Li<sub>4</sub>CsCl<sub>5</sub> in No. 63 by PBE => mean atomic volume 23.8 Å³ per atom
Ir<sub>2</sub>TiSi<sub>2</sub> in No. 164 by r2SCAN => ρ 10.68 g cm⁻³, cohesive energy E<sub>c</sub> 6.37 eV atom⁻¹, DOS(E<sub>F</sub>) 0.158 per eV per atom
hexagonal GST by PBE => mean atomic volume 31.2 Å³ per atom
AuRbSe<sub>2</sub> in No. 12 by HSE06 => ΔE<sub>f</sub> -0.61 eV atom⁻¹
ScNaO<sub>2</sub> in No. 141 by HSE06 => net magnetization 0.00 Bohr magnetons per atom
CuBa<sub>2</sub>TeO<sub>6</sub> in No. 139 by r²SCAN+rVV10 => calculated smallest direct band-gap energy E<sub>g</sub>,dir 1.15 eV
WCoF<sub>6</sub> in No. 148, element: W by r²SCAN+U+V (U and V by linear response) => largest magnetic moment on any atom calculated with r2SCAN+U+V 2.67 μ_B
calcium hexafluoroplumbate in No. 148 by r²SCAN+rVV10 => ρ 6.14 g cm⁻³, cohesive energy E<sub>c</sub> 4.20 eV atom⁻¹
RbMnO<sub>4</sub>H<sub>4</sub> in No. 2 by r²SCAN+U+rVV10 => largest atomic magnetic moment 3.38 μ_B, net magnetization 0.00 T, energy advantage of parallel spin alignment over the best alternative arrangement -1.1 meV per magnetic atom
Lu2Co3OsSi4 in P-4m2 by r2SCAN => ρ 9.40 g cm⁻³, signed distance to the hull of all other phases (positive above) 9 meV per atom, cohesive energy E<sub>c</sub> 5.70 eV atom⁻¹, DOS(E<sub>F</sub>) 0.37 per eV per atom
cesium metaphosphate in No. 20 by r2SCAN => calculated smallest direct band-gap energy E<sub>g</sub>,dir 5.98 eV
MnLi<sub>2</sub>Se<sub>2</sub> in No. 111 by r²SCAN+rVV10 => net magnetization 0.00 Bohr magnetons per atom
Hg<sub>3</sub>F<sub>2</sub> in No. 64 by r²SCAN with spin-orbit coupling => valence-band-edge spin splitting calculated with r²SCAN 0.000 meV, Rashba parameter at the VBM (r2SCAN) 0.00 eV Å, r2SCAN spin splitting at the conduction band minimum 0.000 meV, Rashba coupling strength α<sub>R</sub> at the bottom of the conduction band in r2SCAN 0.00 eV Å, valence-band-edge valley splitting calculated with r²SCAN 0.000 meV
MnVBC in No. 63 by r2SCAN => ρ 6.19 g cm⁻³, signed distance to the hull of all other phases (positive above) 21 meV per atom, cohesive energy E<sub>c</sub> 5.94 eV atom⁻¹, DOS(E<sub>F</sub>) 0.37 per eV per atom
CoRb<sub>2</sub>O<sub>3</sub> in No. 63 by r²SCAN+rVV10 => ρ 3.96 g cm⁻³, signed distance to the hull of all other phases (positive above) 32 meV per atom, cohesive energy E<sub>c</sub> 4.01 eV atom⁻¹
Pt<sub>3</sub>Mg<sub>6</sub>Gd in No. 187 by r2SCAN (remark: the magnetic order is undecided) => largest atomic magnetic moment 7.05 μ_B, net magnetization 0.00 T, absolute spin polarisation at the Fermi level 0.0 %, energy advantage of parallel spin alignment over the best alternative arrangement -1.1 meV per magnetic atom
Ru<sub>8</sub>Ca<sub>4</sub>B<sub>7</sub> in No. 6 by r2SCAN => mean atomic volume 13.7 Å³ per atom
VMnNaO<sub>4</sub> in No. 15 by r²SCAN+U => ρ 3.50 g cm⁻³
Al<sub>3</sub>LiP<sub>2</sub>Se<sub>2</sub> in No. 115 by HSE06 => calculated smallest direct band-gap energy E<sub>g</sub>,dir 2.69 eV
Hg<sub>2</sub>SiTe<sub>4</sub> in No. 82 by r2SCAN => ρ 6.75 g cm⁻³, signed distance to the hull of all other phases (positive above) -8 meV per atom, cohesive energy E<sub>c</sub> 2.26 eV atom⁻¹
VMnO<sub>3</sub> in No. 33 by r²SCAN+U => ρ 5.11 g cm⁻³, signed distance to the hull of all other phases (positive above) 57 meV per atom
TiCoLi<sub>4</sub>O<sub>6</sub> in No. 12 by r²SCAN+U => mean atomic volume 8.4 Å³ per atom
Au<sub>3</sub>Cs<sub>3</sub>As<sub>2</sub> in No. 166 by evGW0 from PBE => minimum direct band gap (evGW0) 2.35 eV
B33 PtHf by PBE => bulk modulus B 176 GPa
InSiSe3 in P-31m by r²SCAN+rVV10 => mean atomic volume 25.0 Å³ per atom
MoSBr in No. 216 by r²SCAN+rVV10 => ρ 5.60 g cm⁻³, signed distance to the hull of all other phases (positive above) -44 meV per atom, cohesive energy E<sub>c</sub> 4.45 eV atom⁻¹
wurtz-stannite GaCd<sub>2</sub>AgS<sub>4</sub> by r²SCAN+rVV10 => ρ 4.76 g cm⁻³, signed distance to the hull of all other phases (positive above) 0 meV per atom, cohesive energy E<sub>c</sub> 3.35 eV atom⁻¹ [experiment: density 4.7557 g/cm³ (orthorhombic, X-ray density)]
dichlorine tetroxide in No. 11 by HSE06 => calculated smallest direct band-gap energy E<sub>g</sub>,dir 4.71 eV
Al<sub>2</sub>ZnNi<sub>3</sub> in No. 164 by r2SCAN => mean atomic volume 11.7 Å³ per atom
manganese(II,III) oxide in No. 15 by r²SCAN+U => ΔE<sub>f</sub> -1.94 eV atom⁻¹ [experiment: Mn3O4 (I41/amd): formation enthalpy -336.5 kcal/mol]
B1 lead selenide by r²SCAN+rVV10 => ΔE<sub>f</sub> -0.67 eV atom⁻¹ [experiment: formation enthalpy -102.9 kJ/mol (298 K)]
neodymium manganite in No. 62 by r2SCAN (remark: 4f moments left out) => net magnetization 0.80 Bohr magnetons per atom